First-principles data

amorphous Ga-Zn oxide (Ga:Zn = 1:5), Zn atom (with a share of the trapped electrons; neighbours O at 1.95, 2.01 and 2.09 Å; nearest metal Ga at 2.54 Å; 1.67 Å from the defect) at an O vacancy with one H 2.1 Å away (charge -1; as H on metal; the missing O was bonded to 1 Ga and 2 Zn; the metals nearest to the vacant site are Ga at 1.4 Å, Zn at 1.7 Å, Zn at 1.7 Å, Zn at 2.9 Å and Ga at 3.2 Å) by r²SCAN ΔSCF (remark: not checked against measurements; a learned potential made the glass; metals trap two of the electrons, and in HSE06 such forms are almost never as stable as charge +1; without the cell's charged background, about 0.2 eV higher per unit of positive charge) → Zn 2p XPS binding energy shift vs. the mean over Zn atoms in the defect-free film -0.05 eV